At the PBEsol+SOC level, ScPtCu₂ (P4/mmm, #123) (10 GPa) shows a D(E) averaged from about 0.2 eV below to about 0.2 eV above EF of 0.651 states/eV per atom.